Computed values

According to SevenNet-l3i5 (machine-learned potential), CoPt2Ni in P4/mmm has a lowest zone-center optical phonon frequency (negative if imaginary) of 97.87 cm⁻¹.
According to GAM, CsNaIn2Si2 in P4mm has a lowest zone-center optical phonon frequency (negative if imaginary) of 48.92 cm⁻¹.